When Sn3ZrLi2S6 in C2/m is calculated with r2SCAN shifted to the HSE06 gap, the calculated offset of the absorption onset above the band gap is 0.60 eV, the direct absorption onset at α = 10 μm⁻¹ is 2.20 eV, the direct contribution to the absorption coefficient at 589 nm is 5.8 per μm and the ideal solar conversion efficiency of a 0.5 micron thick PV cell without phonon-assisted absorption is 16.7 %.
When CrSr3N4 in Pnma is calculated with r2SCAN shifted to the HSE06 gap, the calculated offset of the absorption onset above the band gap is 0.23 eV, the direct absorption onset at α = 10 μm⁻¹ is 3.17 eV, the direct contribution to the absorption coefficient at 589 nm is 0.00 per μm and the ideal solar conversion efficiency of a 0.5 micron thick PV cell without phonon-assisted absorption is 5.4 %.